First-principles data

hybrid DFT (HSE06) run on rhombohedral CdHgSTe [R3m, rhombohedral], +1% biaxial strain in the (0001) plane finished: theoretical E_g = 0.00 eV